First-principles data

formula  space group  system  method  remark  result
gallium(III) arsenide (GaAs)  F-43m, #216  oxygen interstitial at the As-core 30-degree Shockley partial, Burgers vector 1/6⟨112⟩, line along ⟨110⟩, glide plane (111), core structure: glide set, with its core atoms paired along the line, one defect per 16.0 Å of line  HSE06 on r²SCAN geometries  the same calculation in r2SCAN missed its lab check in Si  defect–dislocation interaction energy, attraction counted as positive, Fermi energy 0.12 eV above the valence band edge 0.83 eV; defect–dislocation interaction energy, attraction counted as positive, Fermi energy 0.93 eV above the valence band edge 1.13 eV
an NbOI2-type monolayer of TiOBr2  -  relaxed from a polar start  DFT (LDA)  not checked against measurements  M–O chain-axis lattice parameter 3.693 Å; unit-cell length along the halogen-bridged direction 7.131 Å; height difference h between the uppermost and lowermost atomic planes 3.60 Å; metal pairing distortion, long minus short metal–metal distance across the halide bridges 0.000 Å; in-plane P_2D 162 pC/m; Z_eff per metal atom over its polar displacement 10.0 e
a-GaZnO (Ga:Zn = 2:1)  -  O atom (bonded to 1 Ga and 3 Zn; 3.16 Å from the defect) at an O vacancy holding two H (charge 0; as two H on metals; the missing O was bonded to 2 Ga and 1 Zn; nearest metals Ga at 2.0 Å, Zn at 2.0 Å, Ga at 2.3 Å, Ga at 3.2 Å and Ga at 3.2 Å)  HSE06 on r²SCAN geometries  such values missed their lab check; a learned potential made the glass  nuclear quadrupole coupling constant C_Q of ¹⁷O 2.78 MHz
reaction Ti(cyclo[CCHCHCHCH])(Cp)* → Ti(Cp)* + cyclo[CCHCHCHCH]* on N/Ti-terminated TiN(100)  -  -  RPBE//rev-vdW-DF2  this method puts whole depositions too far uphill  reaction energy relative to isolated adsorbed species, without coadsorbate interactions 1.51 eV
an SnS-type monolayer of GeS  -  in a form that is relaxed from a start with the two planes slid opposite ways, and the metals close together between the chalcogens, on the polar form's lattice  DFT (PBEsol)  not checked against measurements  E − E_polar 81.35 meV per 4-atom cell
individual Mn adatom at the Ru(0001) B-step with triangular microfacets  -  -  transition-state theory on r²SCAN+rVV10 with PBEsol's prefactor  this method missed its lab check on barriers; the program warned about an electronic state; the slab's magnetism may be an artefact  single-path rate of terrace migration by hopping at 25 °C 6.3e+09 s⁻¹; single-path rate of terrace migration by hopping at 100 °C 2.1e+10 s⁻¹; single-path rate of terrace migration by hopping at 250 °C 8.3e+10 s⁻¹
two-atom system of uncharged Lu and Hg in free space  -  zero of energy at infinitely separated atoms, lowest electronic state obtained  scalar-relativistic Hartree-Fock  not checked against measurements  interatomic potential energy U(r) at r = 1 Å 309.0 eV; interatomic potential energy U(r) at r = 1.1 Å 195.5 eV; interatomic potential energy U(r) at r = 1.2 Å 126.7 eV; interatomic potential energy U(r) at r = 1.3 Å 83.83 eV; interatomic potential energy U(r) at r = 1.4 Å 56.41 eV; interatomic potential energy U(r) at r = 1.5 Å 38.54 eV
the reaction HCOO* → CO2* + H* on Ir(100)  -  -  r²SCAN+rVV10//rev-vdW-DF2  the same calculation in rev-vdW-DF2 missed its lab check  activation barrier relative to the adsorbed reactant 0.73 eV
theta-aluminum oxide  -  Mg–Mg defect pair (Mg_Al–Mg_Al), charge 0, spin 1, on the Al site with 6 O at a mean 1.93 Å and the Al site with 6 O at a mean 1.93 Å, about Ci symmetry, nucleus: O with 2 Al at 1.82 to 1.96 Å and 1 Mg at 2.13 Å, with the most spin, mean of 2 alike  r²SCAN on HSE06 geometries  -  electric quadrupole interaction constant eQV_zz/h of O-17 -9.80 MHz; Voronoi spin population of the atom 0.610 electrons
Al(C2H5)2(Cp)* → Al(C2H5)(Cp)* + C2H5* on the Al/Sc-terminated Al3Sc(111) surface  -  -  harmonic transition-state theory on rev-vdW-DF2  this method missed its lab check on barriers; an adsorbate's ring lies on the surface, and has nearly left its metal  log10(kf/s⁻¹) at 200 °C 8.2; log10(kf/s⁻¹) at 300 °C 9.1; log10(kf/s⁻¹) at 400 °C 9.7
diffusion of the pair of substitutional As and a vacancy on Si sites along the (113) twin boundary in C54 TiSi2  -  with a the shortest axis and c the longest  DFT (PBEsol)  not checked against measurements  [1-10] migration barrier 1.38 eV; in-plane hopping barrier perpendicular to [1-10] 1.82 eV; migration barrier along the easiest direction, referenced to bulk 0.60 eV; migration barrier in the easiest direction minus the bulk's, plus the segregation energy -1.36 eV
CH3N(C)CHCHO on the (0001) surface of cobalt  -  -  rev-vdW-DF2  -  closest C(ads)–Co(surf) contact 1.85 Å; closest O(ads)–Co(surf) contact 1.95 Å; maximum C-N bond length within the adsorbate 1.47 Å; intramolecular C–C bond length of the adsorbed species 1.36 Å; d_C–O of the adsorbed species 1.35 Å
hydroxylated monoclinic HfO2(-111), with 2.3 terminal OH, 2.3 bridging OH and 2.3 H2O per nm²  -  O atom (in C5H7O2; bonded to C; accepting 3 H bonds from O) of reacted acetylacetone (enol) (split into C5H7O2 (on Hf) and H (on O)), coverage 0.76 per nm²  r²SCAN on r²SCAN+rVV10 geometries  other products may be lower  initial-state Bader charge of O (no core hole) -1.25 e; final-state partial charge on O from Bader analysis, including the charge of the core hole -0.75 e; increase in the adsorbate's Bader electron population with the core hole (an overestimate of the charge transfer) 0.16
hafnon (hafnium orthosilicate)  -  Ti–P defect pair (Ti_Hf–P_Si), charge 0, spin 1/2, about C2v symmetry, nucleus: O with 1 Si at 1.62 Å, 1 Hf at 2.10 Å and 1 Ti at 2.14 Å, 2.14 Å from the atom with the most spin, mean of 2 alike  r²SCAN on HSE06 geometries  the sign means little, as η is near 1  electric quadrupole interaction constant eQV_zz/h of O-17 -2.60 MHz
quartz (silicon dioxide)  P3_221, #154  Zr–S defect pair (Zr_Si–S_O), total spin moment of 1 μB in the +3 charge state and 0 μB in the +2 charge state, with a metastable structure in the +2 charge state  hybrid DFT (HSE06)  it has rearranged away from the named sites; an unsure charge correction  (3+/2+) defect level above the top of the valence band 1.09 eV; (3+/2+) defect level below the bottom of the conduction band 6.73 eV
the reaction CH3OH* → CH3* + OH* on Al-terminated NiAl(100)  -  -  harmonic transition-state theory on RPBE//rev-vdW-DF2  -  log10(kf/s⁻¹) at 200 °C 6.1; log10(kf/s⁻¹) at 300 °C 7.6; log10(kf/s⁻¹) at 400 °C 8.7; log10 of the reverse rate constant in s⁻¹ at 300 °C, per site at unit coverages -12.9; log10 of the reactive sticking probability at 300 °C -4.5
unterminated 4H-SiC(11-20) surface  -  C atom (bonded to H and 2 C, and to Si of the surface) of intact adsorbed acetylacetone (enol), surface concentration Γ = 0.93 nm⁻²  HSE06 ΔSCF on r²SCAN+rVV10 geometries  not checked against measurements; at best metastable, as a reacted form is lower  chemical shift ΔEb of the C 1s photoelectron line, taking C attached to H and 2 other C in gaseous acetylacetone as zero -1.07 eV
Ru2Al3  I4/mmm  Cr migration by the vacancy mechanism, on Al's site, paired with a vacancy of Al, rich limits set by the pure elements or spontaneous vacancies, ignoring other compounds  DFT (r2SCAN)  this method missed its lab check; an upper bound; diffusion in real samples may be far faster  Ea for diffusion, equilibrium cv, Ru-rich 2.87 eV; Ea for diffusion, equilibrium cv, Al-rich 4.15 eV
P42/nmc tetragonal ZrO2, Al on 12.5% of cation sites, compensating O vacancies on 3.12% of O sites  -  εxx = εyy = +2% referred to the polar phase's (111) plane, this phase's own lowest-energy orientation, one SQS realization, Zr28Al4O62  DFT (LDA)  the same calculation in r2SCAN+rVV10 missed its lab check; the polar phase is strongly distorted; the tetragonal cell is distorted, and is tetragonal only on average  film energy relative to the polar orthorhombic phase (Pca2_1) film -23.2 meV per formula unit
second intermediate in the aqueous cleavage of the Ge-Si bond of Ge(OH)2-Si on an edge of a ten-atom cage cut from silicon and capped with H, as on a (100) face, with Si elsewhere (a cluster model of SiGe) by HF2⁻  -  3 further explicit waters, etchant at 1 mol/L, associative path; at this point: with the bond broken and a new group on the center  B3LYP-D4/C-PCM  -  Ge-Si bond distance (bond to the leaving group) 4.020 Å; Ge–F distance to the incoming group 1.796 Å; bond angle between the newly attached and departing groups 148 deg
a free-standing (001) film of 6 cation layers cut from monoclinic (P21/c) ZrO2  -  2×1 cell, bare, doped with 1 Y for Zr and 1 interstitial H per 54 Å² cell, dopants in the middle layers  r²SCAN on r²SCAN+rVV10 geometries  not checked against measurements  Y substitution energy, bixbyite Y2O3 and H2O in, monoclinic ZrO2 out 0.020 eV per Y; vacuum-level step change abs(ΔE_vac(doped) − ΔE_vac(undoped)) 0.04 eV
antipolar orthorhombic (Pbca) HfO2 with Sr on 6.25% of the cation sites and compensating vacancies on 3.12% of the O sites  -  clamped to the polar phase's (001) plane at -2% biaxial strain, in its own lowest orientation, one quasi-random Hf30Sr2O62 cell  DFT (LDA)  not checked against measurements  pseudocubic lattice parameter, shortest axis 4.881 Å; intermediate pseudo-cubic cell parameter 5.102 Å; longest edge of the pseudocubic cell 5.203 Å
the second intermediate in the aqueous cleavage of the Si-O bond of Si(OH)F2-OSiH3 (a cluster model of SiO2) by H3PO4  -  1 further explicit water, etchant at 1 mol/L, associative path; at this point: adduct  B3LYP-D4/C-PCM  -  Si-O bond distance (bond to the leaving group) 1.902 Å
2H-MoSe2  P63/mmc  Co on Mo's site  hybrid DFT (HSE06)  a charge may not be stable; this method missed its lab check  highest stable charge state 1 e